formula  case  functional  remark  net spin moment, q = +2 [μ_B]  d(C–O), shortest bond of the C atom, q = +2 [Å]  Q(C) from IAO analysis, charge state +2 [e]
C_i near the nitrided SiO2/4H-SiC(11-20) interface  0.9 Å into the 4H-SiC from interface 2, bonded to 1 O at charge +2, bonded to 1 N + 3 Si at charge -2  DFT-HSE06  one site in one model; its depth differs with its charge  0.00  1.142  0.44